DFT results

[r2SCAN] Bi2 Na2 O1 Ti2 (I4/mmm, tetragonal): magnitude of the spin contribution to the titanium magnetic moment in the presence of SOC = 0.60 Bohr magnetons
[r2SCAN] Bi2AmO4Br (P4/mmm): magnitude of the spin contribution to the americium magnetic moment in the presence of SOC = 5.31 Bohr magnetons
[r2SCAN] Cu1 O6 Ra1 Si2 (I4/mmm, tetragonal): magnitude of the spin contribution to the copper magnetic moment in the presence of SOC = 0.67 Bohr magnetons
[r2SCAN] Na2U2ZrS6 (C2/m): magnitude of the spin contribution to the uranium magnetic moment in the presence of SOC = 2.25 Bohr magnetons, magnitude of the spin contribution to the zirconium magnetic moment in the presence of SOC = 0.27 Bohr magnetons, total spin magnetic moment with spin-orbit coupling = 5.77 μB per formula unit
[r2SCAN] Ni1 Pt2 (I41/amd, tetragonal): magnitude of the spin contribution to the nickel magnetic moment in the presence of SOC = 0.95 Bohr magnetons, total spin magnetic moment with spin-orbit coupling = 1.43 μB per formula unit
[r2SCAN] Co2Ta9S6 (P-62m): magnitude of the spin contribution to the cobalt magnetic moment in the presence of SOC = 0.95 Bohr magnetons
[r2SCAN] Cl3 F2 Pu2 (C2/m, monoclinic): magnitude of the spin contribution to the plutonium magnetic moment in the presence of SOC = 4.63 Bohr magnetons, total spin magnetic moment with spin-orbit coupling = 10.72 μB per formula unit
[r²SCAN+rVV10] K1 Li1 Pa2 Se5 (I4/mcm, tetragonal): magnitude of the spin contribution to the protactinium magnetic moment in the presence of SOC = 0.76 Bohr magnetons, total spin magnetic moment with spin-orbit coupling = 1.85 μB per formula unit
[r2SCAN] K3Cm(PO4)2 (P21/m, monoclinic): Cm spin moment magnitude (with SOC) = 6.24 Bohr magnetons
[r2SCAN] K3NpF8 (I4/mmm): magnitude of the spin contribution to the neptunium magnetic moment in the presence of SOC = 1.68 Bohr magnetons, total spin magnetic moment with spin-orbit coupling = 1.89 μB per formula unit
[r²SCAN+rVV10] Cl8 Cu2 Pd1 Tl1 (P-1, triclinic): magnitude of the spin contribution to the copper magnetic moment in the presence of SOC = 0.28 Bohr magnetons
[r²SCAN+rVV10] Np1 S3 (P21/m, monoclinic): magnitude of the spin contribution to the neptunium magnetic moment in the presence of SOC = 2.80 Bohr magnetons, total spin magnetic moment with spin-orbit coupling = 2.87 μB per formula unit
[r2SCAN] Ni2 Pd1 Pt5 (P1, triclinic): magnitude of the spin contribution to the nickel magnetic moment in the presence of SOC = 1.10 Bohr magnetons, magnitude of the spin contribution to the palladium magnetic moment in the presence of SOC = 0.19 Bohr magnetons, magnitude of the spin contribution to the platinum magnetic moment in the presence of SOC = 0.27 Bohr magnetons, total spin magnetic moment with spin-orbit coupling = 3.58 μB per formula unit
[r²SCAN+U+rVV10] Cl5 Cr1 Tl2 (P4/mmm, tetragonal): magnitude of the spin contribution to the chromium magnetic moment in the presence of SOC = 2.71 Bohr magnetons
[r2SCAN] H1 Sn1 Ti3 (Pm-3m, cubic): magnitude of the spin contribution to the titanium magnetic moment in the presence of SOC = 0.26 Bohr magnetons
[r2SCAN] Fe4 Pd15 Sb1 (P4/mmm, tetragonal): magnitude of the spin contribution to the iron magnetic moment in the presence of SOC = 3.58 Bohr magnetons
[r2SCAN] Sb1 Ti1 V1 (Pmmn, orthorhombic): magnitude of the spin contribution to the titanium magnetic moment in the presence of SOC = 0.62 Bohr magnetons, magnitude of the spin contribution to the vanadium magnetic moment in the presence of SOC = 1.52 Bohr magnetons
[r2SCAN] Co3 Mn1 Pt4 (Pmma, orthorhombic): magnitude of the spin contribution to the manganese magnetic moment in the presence of SOC = 3.80 Bohr magnetons, magnitude of the spin contribution to the platinum magnetic moment in the presence of SOC = 0.33 Bohr magnetons, total spin magnetic moment with spin-orbit coupling = 11.20 μB per formula unit
[r²SCAN+U] Co1 O8 Pu2 Zn1 (Cmmm, orthorhombic): magnitude of the spin contribution to the cobalt magnetic moment in the presence of SOC = 2.51 Bohr magnetons, magnitude of the spin contribution to the plutonium magnetic moment in the presence of SOC = 1.83 Bohr magnetons
[r²SCAN+rVV10] AgMnInTe3 (Cm): magnitude of the spin contribution to the manganese magnetic moment in the presence of SOC = 4.31 Bohr magnetons
[r²SCAN+U] Cl4 La3 O4 Pu1 (Pmm2, orthorhombic): magnitude of the spin contribution to the plutonium magnetic moment in the presence of SOC = 4.24 Bohr magnetons, total spin magnetic moment with spin-orbit coupling = 4.84 μB per formula unit
[r²SCAN+U+rVV10] ordered K0.5Li0.5FeI4 (C2/m, monoclinic): magnitude of the spin contribution to the iron magnetic moment in the presence of SOC = 3.81 Bohr magnetons
[r²SCAN+U] Ba2 Hf1 Mn1 O6 (Fm-3m, cubic): magnitude of the spin contribution to the manganese magnetic moment in the presence of SOC = 2.64 Bohr magnetons
[r2SCAN] Co1 Ga2 Ir2 Mg1 Ti2 (P-4m2, tetragonal): magnitude of the spin contribution to the cobalt magnetic moment in the presence of SOC = 1.63 Bohr magnetons
[r²SCAN+rVV10] Cl6 Re1 Sr1 (R-3, rhombohedral): magnitude of the spin contribution to the rhenium magnetic moment in the presence of SOC = 1.77 Bohr magnetons
[r2SCAN] Cu3 O6 Pt1 (R3, rhombohedral): magnitude of the spin contribution to the copper magnetic moment in the presence of SOC = 0.78 Bohr magnetons
[r²SCAN+U] ZnWF6 (R-3): magnitude of the spin contribution to the tungsten magnetic moment in the presence of SOC = 0.93 Bohr magnetons, total spin magnetic moment with spin-orbit coupling = 1.94 μB per formula unit
[r²SCAN+rVV10] Se4 V1 W1 (P-6m2, hexagonal): magnitude of the spin contribution to the vanadium magnetic moment in the presence of SOC = 1.02 Bohr magnetons, total spin magnetic moment with spin-orbit coupling = 0.98 μB per formula unit
[r2SCAN] Ce1 Li3 Np2 Se6 (C2/m, monoclinic): magnitude of the spin contribution to the cerium magnetic moment in the presence of SOC = 1.05 Bohr magnetons, magnitude of the spin contribution to the neptunium magnetic moment in the presence of SOC = 3.59 Bohr magnetons, total spin magnetic moment with spin-orbit coupling = 8.75 μB per formula unit
[r2SCAN] Ba2PuO6 (C2/m): magnitude of the spin contribution to the plutonium magnetic moment in the presence of SOC = 1.12 Bohr magnetons, total spin magnetic moment with spin-orbit coupling = 1.76 μB per formula unit
[r2SCAN] Ni1 Pt12 Rh3 (P4/mmm, tetragonal): magnitude of the spin contribution to the nickel magnetic moment in the presence of SOC = 1.01 Bohr magnetons, magnitude of the spin contribution to the platinum magnetic moment in the presence of SOC = 0.23 Bohr magnetons, total spin magnetic moment with spin-orbit coupling = 5.07 μB per formula unit
[r²SCAN+rVV10] Tl2CuICl3 (Immm): magnitude of the spin contribution to the copper magnetic moment in the presence of SOC = 0.46 Bohr magnetons